Simulation summary

Compound, System, Method, Remark, TS bond length of the new Al-O bond [angstrom], TS bond length of the new Cl-Hf bond [angstrom], Saddle-point distance R(Al···Cl) of the bond broken in the reaction [angstrom]
bare HfO2(-111) (monoclinic), "reaction AlCl3 → AlCl2* + Cl* (dissociative adsorption), 1.31 nm² cell", r2SCAN+rVV10, the saddle covers only a later part of the step, 1.92, 2.52, 2.78